formula  symmetry  system  method  remark  result
Zn3BeSeS3  R3m, #160  -  r2SCAN  -  bulk modulus B 79 GPa
Ru2CaO6(11-20) surface  P-31m, #162  5.2 Å film  r2SCAN  -  E_vac − E_VBM 4.8 eV
Mo4W2Nb(100) surface  Fmmm, #69  7.9 Å film  r2SCAN  -  specific surface energy 3.6 J/m^2
IrPdGe  P4/nmm  Ru substituting for Ir, 1 in 8  PBEsol  -  cell length a 3.852 angstrom; unit-cell parameter c 6.230 angstrom; mean dopant–neighbour distance over the 12 closest atoms 2.673 angstrom; relative change in volume per atom 0.040 %
Al4Au2PtPdCa2  Amm2, #38  -  HSE06  -  volume per atom 20 Å3/atom
platinum ditelluride (PtTe2)  P-3m1, #164  Sb substituting for Pt (SbPt), 1 in 9  PBEsol  doubtful: it relaxed to a cell whose proportions differ from the given one's by over 8%  DOS within ~0.4 eV of E_F 0.405 states/eV per atom
SnRhIrHf  I-4m2, #119  -  r2SCAN  -  cell length a 4.227 angstrom; unit-cell parameter c 7.515 angstrom
GaAgSc(100) surface  Immm, #71  8.9 Å film  PBEsol  -  workfunction 4.4 eV
Hf2MgO5(001) surface  Cmcm, #63  10.4 Å film  HSE06@PBE  -  EA 1.5 eV
Ba2Al  C2/m  -  PET-MAD-S 1.6 (machine-learned potential)  -  formation energy -0.2 eV atom⁻¹
AgPd8Fe2(100) surface  C2/m, #12  19.8 Å film  r2SCAN  -  specific surface energy 1.9 J/m^2
Cr2Tl4F2I5Cl  C2/m, #12  -  r2SCAN  -  DOS within ~0.4 eV of E_F 0.110 states/eV per atom; electron spin polarization in an energy window around E_F 99.71 %; highest spin magnetic moment among all atomic sites 3.325 μ_B; enthalpy of mixing ΔH_mix from the Immm end members Tl2CrFCl3 and Tl2CrFI3 4.826 meV atom⁻¹
Sc4Sr2S5O3  Amm2, #38  -  MACE-MPA-0 (machine-learned potential)  -  formation energy -2.4 eV atom⁻¹
tetragonal SiS2  I-42d  Fe substituting for Si, 25% Fe  HSE06  doubtful  relative change in volume per atom 1.865 %
CuAuBa2(010) surface  Amm2, #38  4.5 Å film  r2SCAN  doubtful  DOS within ~0.2 eV of E_F 0.644 states/eV per atom
SnZn6Ag6  C2/m, #12  -  WC  -  DOS within ~0.4 eV of E_F 0.276 states/eV per atom
As14Be2Te19  P1, #1  close pair  r²SCAN+D3(BJ)  -  d_min(Be–Be) 4.253 angstrom
Al3Fe4Mn  P4/mmm, #123  -  PET-OMat-S (machine-learned potential)  -  wavenumber of the lowest-lying optical phonon at the Brillouin zone centre (negative if imaginary) 125.8 cm-1
Al2AgTi(100) surface  I-4m2, #119  3.9 Å film  r²SCAN+SOC  -  DOS within ~0.2 eV of E_F 1.268 states/eV per atom
hcp rubidium  P6_3/mmc, #194  neutral Rb self-interstitial (Rb_i), 36-atom cell, from the pure elements  r2SCAN  -  E_f 0.6 eV
Bi3Ba4KO  I4/mcm, #140  neutral missing Ba atom (VBa) (site 2 of 2), 36-atom cell  HISS  doubtful: a hybrid seldom loses a moment, so this one has probably kept a false state from its start  computed widest band gap in the vicinity of the Fermi level 0.843 eV; net magnetic moment of the simulation cell (spin only) 0.000 μ_B; highest spin magnetic moment among all atomic sites 0.204 μ_B
Ga3CuGd(100) surface  I4mm, #107  8.2 Å film  r2SCAN  -  DOS within ~0.2 eV of E_F 0.473 states/eV per atom; electron spin polarization in an energy window around E_F -16.15 %; highest spin magnetic moment among all atomic sites 6.868 μ_B
ordered Mg0.5Zn0.5Se  Pmc2_1, #26  P substituting for Se (PSe) (site 2 of 2), 1 in 16  PBEsol  -  computed widest band gap in the vicinity of the Fermi level 1.441 eV; computed energy gap between occupied and unoccupied states 0.000 eV
InIrO4  P2_1/c, #14  neutral Li at an interstitial site (Li_i), 24-atom cell  HSE06  -  DOS within ~0.4 eV of E_F 0.216 states/eV per atom